First-principles data

formula; symmetry; method; result
InSiTe3; C2/m, no. 12; r²SCAN+rVV10; "rms vibrational amplitude of Te in the a direction at 298 K 0.112 Å; rms vibrational amplitude of Te in the b direction at 298 K 0.112 Å; rms displacement of Te along c at 298 K 0.128 Å"
In2Ag2Te3Se; C2, no. 5; r²SCAN+rVV10; "rms vibrational amplitude of Ag in the a direction at 298 K 0.190 Å; rms vibrational amplitude of Ag in the b direction at 298 K 0.190 Å; rms displacement of Ag along c at 298 K 0.197 Å; rms vibrational amplitude of In in the a direction at 298 K 0.133 Å; rms vibrational amplitude of In in the b direction at 298 K 0.141 Å; rms displacement of In along c at 298 K 0.141 Å"
Ga2Se2S; Cc, no. 9; DFT-r2SCAN; "rms vibrational amplitude of S in the a direction at 298 K 0.122 Å; rms vibrational amplitude of S in the b direction at 298 K 0.111 Å; rms displacement of S along c at 298 K 0.150 Å"
magnesium mercury telluride MgHgTe2; P-4m2, no. 115; r²SCAN+rVV10; "rms displacement of Mg along c at 298 K 0.151 Å; u_rms,⊥c(Mg, 298 K) 0.154 Å; rms displacement of Hg along c at 298 K 0.206 Å; u_rms,⊥c(Hg, 298 K) 0.185 Å; rms displacement of Te along c at 298 K 0.141 Å; u_rms,⊥c(Te, 298 K) 0.145 Å"
NaC2O3N2H3; P21/m; DFT-r2SCAN; "rms vibrational amplitude of H in the a direction at 298 K 0.147 Å; rms vibrational amplitude of H in the b direction at 298 K 0.259 Å; rms displacement of H along c at 298 K 0.147 Å"
Cu2ZnSiSe2S2; Fmm2; DFT-r2SCAN; "rms vibrational amplitude of Si in the a direction at 298 K 0.085 Å; rms vibrational amplitude of Si in the b direction at 298 K 0.084 Å; rms displacement of Si along c at 298 K 0.083 Å; rms vibrational amplitude of Se in the a direction at 298 K 0.097 Å; rms vibrational amplitude of Se in the b direction at 298 K 0.087 Å; rms displacement of Se along c at 298 K 0.088 Å"
SrAl2Sb2O7; R32; DFT-r2SCAN; "rms displacement of O along c at 298 K 0.117 Å; u_rms,⊥c(O, 298 K) 0.108 Å"
HgCuAgSiS4; I-4, no. 82; DFT-r2SCAN; "rms displacement of Ag along c at 298 K 0.172 Å; u_rms,⊥c(Ag, 298 K) 0.160 Å; rms displacement of Cu along c at 298 K 0.132 Å; u_rms,⊥c(Cu, 298 K) 0.142 Å; rms displacement of Hg along c at 298 K 0.172 Å; u_rms,⊥c(Hg, 298 K) 0.147 Å"
SnCdCuAgSe4; I-4, no. 82; r²SCAN+rVV10; "rms displacement of Sn along c at 298 K 0.116 Å; u_rms,⊥c(Sn, 298 K) 0.115 Å; rms displacement of Se along c at 298 K 0.129 Å; u_rms,⊥c(Se, 298 K) 0.130 Å"
BAsO3; P21/c, no. 14; r²SCAN+rVV10; "rms vibrational amplitude of O in the a direction at 298 K 0.113 Å; rms vibrational amplitude of O in the b direction at 298 K 0.117 Å; rms displacement of O along c at 298 K 0.111 Å"
RbVH2P2O6; Cmc21, no. 36; r²SCAN+U; "rms vibrational amplitude of Rb in the a direction at 298 K 0.125 Å; rms vibrational amplitude of Rb in the b direction at 298 K 0.127 Å; rms displacement of Rb along c at 298 K 0.125 Å; rms vibrational amplitude of V in the a direction at 298 K 0.068 Å; rms vibrational amplitude of V in the b direction at 298 K 0.070 Å; rms displacement of V along c at 298 K 0.107 Å"
Cs2VF6; Immm; r²SCAN+U; rms vibrational amplitude of V in the a direction at 298 K 0.152 Å